Simulation summary

We ran PET-OMat-S (machine-learned potential) on La₆InGa₂ (P6̄2m) and found that its stiffness matrix element C44 is 18.47 GPa, its polycrystalline Poisson's ratio ν (Hill average) is 0.322, its polycrystalline P-wave velocity is 3.074 km/s, its polycrystalline shear wave velocity is 1.577 km/s and its elastic-constant Debye temperature TD is 166.4 K.
When FePd₅ (P4/mmm) is calculated with SevenNet-l3i5 (machine-learned potential), the stiffness matrix element C44 is 68.28 GPa, the polycrystalline Poisson's ratio ν (Hill average) is 0.374, the polycrystalline P-wave velocity is 4.583 km/s, the polycrystalline shear wave velocity is 2.054 km/s and the elastic-constant Debye temperature TD is 279.4 K.
We ran PET-OMat-S (machine-learned potential) on InMn2Rh3 (P4/mmm) and found that its stiffness matrix element C44 is 87.81 GPa, its polycrystalline Poisson's ratio ν (Hill average) is 0.301, its polycrystalline P-wave velocity is 5.024 km/s, its polycrystalline shear wave velocity is 2.680 km/s and its elastic-constant Debye temperature TD is 361.4 K.
We ran PET-OMAD-S (machine-learned potential) on RbInBiH (R3m) and found that its stiffness matrix element C44 is 9.42 GPa, its polycrystalline Poisson's ratio ν (Hill average) is 0.268, its polycrystalline P-wave velocity is 2.502 km/s, its polycrystalline shear wave velocity is 1.408 km/s and its elastic-constant Debye temperature TD is 148.1 K.
We ran PET-OMAD-S (machine-learned potential) on MgPd₃Cu₂ (P3̄m1) and found that its stiffness matrix element C44 is 40.62 GPa, its polycrystalline Poisson's ratio ν (Hill average) is 0.357, its polycrystalline P-wave velocity is 4.637 km/s, its polycrystalline shear wave velocity is 2.189 km/s and its elastic-constant Debye temperature TD is 306.8 K.
When Cs₂TiClBr₅ (I4mm) (on the lattice of Cs2HfClBr5) is calculated with PET-MAD-S 1.6 (machine-learned potential), the stiffness matrix element C44 is 6.34 GPa, the polycrystalline Poisson's ratio ν (Hill average) is 0.245, the polycrystalline P-wave velocity is 2.024 km/s, the polycrystalline shear wave velocity is 1.177 km/s and the elastic-constant Debye temperature TD is 118.2 K.
We ran PET-OMAD-S (machine-learned potential) on BeMg₄Se₅ (I4̄) and found that its stiffness matrix element C44 is 24.76 GPa, its polycrystalline Poisson's ratio ν (Hill average) is 0.338, its polycrystalline P-wave velocity is 4.643 km/s, its polycrystalline shear wave velocity is 2.298 km/s and its elastic-constant Debye temperature TD is 266.3 K.
When RbLiRhF₆ (P312) is calculated with SevenNet-0 (machine-learned potential), the stiffness matrix element C44 is 10.97 GPa, the polycrystalline Poisson's ratio ν (Hill average) is 0.319, the polycrystalline P-wave velocity is 3.432 km/s, the polycrystalline shear wave velocity is 1.771 km/s and the elastic-constant Debye temperature TD is 230.3 K.
When Sc₅NiAg₄ (P4/mmm) is calculated with PET-OMat-S (machine-learned potential), the stiffness matrix element C44 is 42.63 GPa, the polycrystalline Poisson's ratio ν (Hill average) is 0.343, the polycrystalline P-wave velocity is 4.479 km/s, the polycrystalline shear wave velocity is 2.192 km/s and the elastic-constant Debye temperature TD is 272.9 K.
We ran r²SCAN on FeCo₄Pt (F4̄3m) and found that its stiffness matrix element C44 is 83.08 GPa, its maximum spin magnetic moment on a single atom is 3.149 μB, its polycrystalline Poisson's ratio ν (Hill average) is 0.337, its polycrystalline P-wave velocity is 5.282 km/s, its polycrystalline shear wave velocity is 2.619 km/s and its elastic-constant Debye temperature TD is 382.4 K.
We ran SevenNet-0 (machine-learned potential) on Rh₅Mn (P4/mmm) (remark: doubtful: it relaxed to a cell whose proportions differ from the given one's by over 8%) and found that its stiffness matrix element C44 is 138.5 GPa, its highest Γ-point phonon frequency of the simulation cell is 239.7 cm⁻¹, its polycrystalline Poisson's ratio ν (Hill average) is 0.350, its polycrystalline P-wave velocity is 5.047 km/s, its polycrystalline shear wave velocity is 2.422 km/s and its elastic-constant Debye temperature TD is 338.0 K.
We ran PET-OMat-S (machine-learned potential) on Co8Al (I4/mmm) and found that its stiffness matrix element C44 is 123.1 GPa, its polycrystalline Poisson's ratio ν (Hill average) is 0.282, its polycrystalline P-wave velocity is 5.779 km/s, its polycrystalline shear wave velocity is 3.185 km/s and its elastic-constant Debye temperature TD is 474.0 K.
When Fe₆GaIn (P4/mmm) (on the lattice of Fe6GaAl) is calculated with SevenNet-0 (machine-learned potential), the stiffness matrix element C44 is 96.71 GPa and the polycrystalline Poisson's ratio ν (Hill average) is 0.356.
When AgGaS₂ (silver thiogallate) (P4̄m2) (on the lattice of AgGaSe2) is calculated with GGA-PBEsol, the stiffness matrix element C44 is 26.89 GPa, the polycrystalline Poisson's ratio ν (Hill average) is 0.226, the polycrystalline P-wave velocity is 3.912 km/s, the polycrystalline shear wave velocity is 2.327 km/s and the elastic-constant Debye temperature TD is 264.2 K. Measurements on unstrained AgGaS2 (I-42d) find a Poisson's ratio of 0.37 and a Debye temperature of 255 K (T -> 0 K).
When CS2 (Pa-3) is calculated with rVV10, the stiffness matrix element C44 is 4.31 GPa and the polycrystalline Poisson's ratio ν (Hill average) is 0.333.
We ran SOGGA on Cs₂PdH₆ (Fm3̄m) and found that its stiffness matrix element C44 is 5.63 GPa, its polycrystalline Poisson's ratio ν (Hill average) is 0.320, its polycrystalline P-wave velocity is 2.400 km/s, its polycrystalline shear wave velocity is 1.236 km/s and its elastic-constant Debye temperature TD is 154.0 K.
When MgScS₂ (R3̄m) is calculated with PET-OMAD-S (machine-learned potential), the stiffness matrix element C44 is 64.56 GPa, the polycrystalline Poisson's ratio ν (Hill average) is 0.261, the polycrystalline P-wave velocity is 6.928 km/s, the polycrystalline shear wave velocity is 3.940 km/s and the elastic-constant Debye temperature TD is 504.6 K.
We ran PET-OMat-S (machine-learned potential) on La₂FeNiO₆ (R3̄) and found that its stiffness matrix element C44 is 64.68 GPa, its polycrystalline Poisson's ratio ν (Hill average) is 0.303, its polycrystalline P-wave velocity is 5.924 km/s, its polycrystalline shear wave velocity is 3.151 km/s and its elastic-constant Debye temperature TD is 456.9 K.
When Ba₃GeTe₄ (P4/mmm) is calculated with MACE-MPA-0 (machine-learned potential), the stiffness matrix element C44 is 9.27 GPa, the polycrystalline Poisson's ratio ν (Hill average) is 0.269, the polycrystalline P-wave velocity is 3.293 km/s, the polycrystalline shear wave velocity is 1.852 km/s and the elastic-constant Debye temperature TD is 178.6 K.
When TlCrF₆ (R3̄) is calculated with r²SCAN, the stiffness matrix element C44 is 43.78 GPa, the maximum spin magnetic moment on a single atom is 2.534 μB, the polycrystalline Poisson's ratio ν (Hill average) is 0.208, the polycrystalline P-wave velocity is 3.379 km/s, the polycrystalline shear wave velocity is 2.051 km/s and the elastic-constant Debye temperature TD is 284.4 K.
We ran SevenNet-0 (machine-learned potential) on Al₂AgCu₄ (R3m) and found that its stiffness matrix element C44 is 27.47 GPa, its polycrystalline Poisson's ratio ν (Hill average) is 0.380, its polycrystalline P-wave velocity is 4.548 km/s, its polycrystalline shear wave velocity is 1.998 km/s and its elastic-constant Debye temperature TD is 279.9 K.
We ran GGA-PBEsol on Co8TiMn3Ga4 (Pm-3m) and found that its stiffness matrix element C44 is 151.4 GPa, its maximum spin magnetic moment on a single atom is 2.771 μB, its polycrystalline Poisson's ratio ν (Hill average) is 0.320, its polycrystalline P-wave velocity is 6.142 km/s, its polycrystalline shear wave velocity is 3.163 km/s and its elastic-constant Debye temperature TD is 469.0 K.
We ran MACE-MPA-0 (machine-learned potential) on LaMo₂Si₂C (P4/mmm) and found that its stiffness matrix element C44 is 77.19 GPa, its polycrystalline Poisson's ratio ν (Hill average) is 0.287, its polycrystalline P-wave velocity is 6.641 km/s, its polycrystalline shear wave velocity is 3.627 km/s and its elastic-constant Debye temperature TD is 471.1 K.
When Co₇Au₂ (P3̄1m) is calculated with SevenNet-l3i5 (machine-learned potential), the stiffness matrix element C44 is 59.83 GPa, the polycrystalline Poisson's ratio ν (Hill average) is 0.342, the polycrystalline P-wave velocity is 4.234 km/s, the polycrystalline shear wave velocity is 2.076 km/s and the elastic-constant Debye temperature TD is 295.5 K.